Computed values

| compound | symmetry | case | functional | remark | result |
|---|---|---|---|---|---|
| HCl adsorbed on Cu(100), with half a layer of Cl in fourfold hollows (c(2×2)) | - | associative (non-dissociative) adsorption at 0.99 nm⁻² | r²SCAN+rVV10 | - | distortion energy of the surface on adsorption 0.00 eV; adsorbate preparation energy 0.00 eV; interaction energy between the distorted adsorbate and distorted surface -0.17 eV; non-local van der Waals contribution to the adsorption energy -0.10 eV; change in zero-point energy upon adsorption 0.02 eV; highest harmonic wavenumber of the adsorbate 2878 1/cm |
| beta-Si3N4 | P63/m | C on Si's site next to Ge on Si's site, charge 0, atom: C with 4 N at 1.50 to 1.56 Å, part of the defect | HSE06 ΔSCF on r²SCAN geometries | such values missed their lab check | C 1s core-level binding energy shift relative to substitutional C on the Si site in charge state 0 0.01 eV |
| the reaction cyclo[BBB]* → BBB* on Ru(10-15) | - | - | RPBE//rev-vdW-DF2 | - | reaction barrier measured from the adsorbed reactant 0.25 eV |
| reaction NbF$_5$(g) + 13/2 SiH$_2$I$_2$(g) → NbSi$_2$(s) + 5/4 SiF$_4$(g) + 13/4 SiI$_4$(g) + 13/2 H$_2$(g) | - | - | r²SCAN+rVV10//rev-vdW-DF2 | this method missed its lab check, putting depositions too far uphill | reaction energy from total electronic energies -3.80 eV; Δ$_r$G at 200 °C, p$_i$ = 1 bar for every gas -4.92 eV; Δ$_r$G at 300 °C, p$_i$ = 1 bar for every gas -5.12 eV; Δ$_r$G at 400 °C, p$_i$ = 1 bar for every gas -5.33 eV |
| amorphous SiO2 with 4.1 OH per nm² | - | (ethylcyclopentadienyl)(pyrrolyl)ruthenium adsorbed on a full inhibitor layer of bis(dimethylamino)dimethylsilane (bound by SiMe2(NMe2)2 + H* → SiC4H12N* + C2H7N; 2.1 per nm²), 1.45 nm² cell | transition-state theory on r²SCAN+rVV10 | not checked against measurements; one patch of a glass that a learned potential made; the slab has a lower form; with estimated vibrations | activation energy for molecular desorption from the Arrhenius equation at 250 °C 0.56 eV; log10 of the prefactor of molecular desorption in s⁻¹ at 250 °C 18.0; log10 of the rate constant for non-dissociative desorption in s⁻¹ at 150 °C 11.2; log10 of the rate constant for non-dissociative desorption in s⁻¹ at 250 °C 12.5 |
| amorphous mixed oxide of indium, gallium and zinc in the atomic proportions 1:4:1 | - | O atom (bonded to 3 Ga at 1.81 to 1.90 Å), pristine, quenched model 2 | r²SCAN | such values missed their lab check; a learned potential made the glass | NQCC C_Q for ¹⁷O 5.47 MHz; quadrupolar asymmetry parameter η$_Q$ 0.31 |
| alpha-Al2O3 | R-3c | C on O's site next to a vacancy of O, in its lowest form at each charge | r²SCAN | its two charges lie on unlike sites or axes; not checked against measurements | ε(0/+) − E$_v$ 3.29 eV; pressure dependence of the (+1/0) level above E$_V$, d(E$_T$ − E$_V$)/dP 2 meV/GPa; pressure coefficient of the (+1/0) transition level relative to the conduction band, as depth below the CBM 47 meV/GPa |
| N$_2$H$_4$* dissociation to NH$_2$NH* + H* on Br/Mo(110) with 3.6 Br atoms/nm² | - | surface cell area 1.12 nm² | harmonic transition-state theory on optB88-vdW//rev-vdW-DF2 | the same calculation in rev-vdW-DF2 missed its lab check on clean surfaces' barriers; any barrier to entering the layer is left out | log₁₀ of the reaction probability per gas-surface collision at 300 °C, without blocking by the layer 0.0 |